First-principles data

| compound | space group | system | theory | remark | binding energy of interstitial phosphorus to the vacancy excluding ZPE (positive for attraction) [eV] | zero-point-corrected vacancy binding energy E_bind of interstitial P (ZPE from r2SCAN, positive when binding is favorable) [eV] |
|---|---|---|---|---|---|---|
| CoSi2 | #225 | P bound to the Si vacancy, P adjacent to 4 Co and 6 Si | RPBE on rescaled r2SCAN geometries | not checked against measurements | 2.96 | 2.96 |